DFT results

formula; space group; functional; result
kyanite (Al2SiO5); -; r2SCAN meta-GGA; me* 0.42 m0
TaTiKO5; Pnma; r2SCAN meta-GGA; "number of 2p electrons per oxygen atom in filled states 4.9; barycentre of the filled part of the O 2p band referenced to the valence band edge Ev -1.91 eV"
SnInIrCa; Amm2; r2SCAN meta-GGA; "shear modulus G 39.4 GPa; Young's modulus of elasticity 102 GPa; Poisson's ratio 0.29; crystallographic density Dx 8.66 g cm⁻³; K 79.8 GPa; elastic anisotropy index Aᵁ 0.76"
Cs4O2F3; C2/c; r2SCAN+rVV10; "number of 5p electrons per cesium atom in filled states 5.9; barycentre of the filled part of the Cs 5p band referenced to the valence band edge Ev -7.97 eV; number of 2p electrons per oxygen atom in filled states 4.3; barycentre of the filled part of the O 2p band referenced to the valence band edge Ev -4.20 eV; number of 2p electrons per fluorine atom in filled states 5.8; barycentre of the filled part of the F 2p band referenced to the valence band edge Ev -2.85 eV"
SnAu2Cs2S4; Fddd; r2SCAN+rVV10; "first-neighbor distance r(Au–S) 2.31 Å; first-neighbor distance r(Sn–S) 2.43 Å; first-neighbor distance r(Cs–S) 3.52 Å"
HgNa2Rb3F9; P-3m1; r2SCAN meta-GGA; "Hg 5d projected DOS at the Fermi level (states/eV per Hg atom) 0.96; F 2p projected DOS at the Fermi level (states/eV per F atom) 0.83"
Sn2PtY; Cmcm; r2SCAN meta-GGA; "unscreened Drude ħω_p 4.18 eV; lowest of the three principal unscreened plasma energies 2.65 eV; energy of the lowest plasmon mode 13.70 eV; solar absorptance at zero transmittance 44 %; visible light transmission (VLT) through a 10 nm film 25 %; hyperbolic window width 0.00 eV"
RhLaSb; Pnma; r2SCAN meta-GGA; "L* 71; CIELAB a* (+ red, − green) -2; CIELAB yellow-blue coordinate b* -2; CIELAB chroma C* 2"